First-principles data

Within vdW-DF-C09, BaSr8MgLa2 in Imm2, No. 44 (remark: doubtful: it includes the strain energy of another functional's geometry) is found to have an energy relative to the composition-weighted average of BaSr4La and Sr4MgLa in their Amm2 forms of 3.286 meV/atom.